Computed values

crystal, space group, case, experimental value, functional, remark, result
CoAgCu4, P4mm, "(110) slab, film thickness 5.5 Å", -, hybrid DFT (HSE06), -, net moment 0.35 μB/atom
Ba2Mg4In3Ga, C222, "tin at the indium position (5-fold site), 1 in every 9 substituted", -, SevenNet-0 (machine-learned potential), -, substitution energy -0.59 eV
Pt4Ni3Ga, I4/mmm, "(100) slab, film thickness 3.8 Å", -, HSE12s, -, calculated band gap 0.00 eV
YAl, -, "slab model of the (001) surface, with a thickness of about 11 Å", -, DFT-LDA, -, calculated band gap 0.00 eV
SrPd3Ga, P4/nmm, -, -, MACE-MPA-0 (machine-learned potential), -, energy of formation -0.62 eV/atom
Mn2Co4ZnIn, P4/mmm, -, -, DFT (r2SCAN), doubtful, orbital moment of the most magnetic element 0.009 μB; energy of mixing from MnCo2Zn and MnCo2In in the Fm-3m structure 8.238 meV/atom
YAu4, C2/m, -, -, DFT (r2SCAN), -, lattice constant a 9.540 Å; lattice constant b 4.206 Å; lattice constant c 6.745 Å; density 15.21 g/cm³; mean distance to the nearest neighbour 2.980 Å; β of the conventional cell 135.0 °
InGaSTe, P-3m1, "sheet, 1 layer", -, rVV10, -, cleavage energy 0.34 J/m2
SrSnO3 (strontium stannate), Imma, "iridium at the tin position, 1 in every 6 substituted", "SrSnO3 (Pnma): optical gap = 3.88 eV (298 K, direct allowed, undoped sample, UV-visible absorption)", BEEF-vdW, -, calculated widest gap near the Fermi level 0.856 eV; calculated gap between filled and empty levels 0.000 eV
AgCu3Al6, P3m1, "lead at the aluminum position (site 2 of 6), 1 in every 18 substituted", -, hybrid DFT (HSE06), -, substitution energy 1.12 eV
BaWO4, C2/c, "Ge substituting for W, 1 in 4", -, hybrid DFT (HSE06), -, substitution energy 7.26 eV
BiGaO3, Cm, -, -, HSE12, -, calculated widest gap near the Fermi level 3.681 eV; calculated gap between filled and empty levels 3.681 eV
Sr2CaIn2As4, C2/m, -, -, DFT (r2SCAN), -, volume 29.3 Å³/atom
Ca3Mg3In2Ga, P-62m, -, -, DFT-LDA, doubtful, density of states within about 0.2 eV of the Fermi level 0.538 states/eV per atom
AgAsSe, Pnma, -, -, PET-OMAD-S (machine-learned potential), -, volume 25.0 Å³/atom
Cr4GeSe8, F-43m, "neutral selenium vacancy (3-fold site), relative to the pure elements, supercell of 26 atoms", -, DFT (r2SCAN), -, defect formation energy 1.99 eV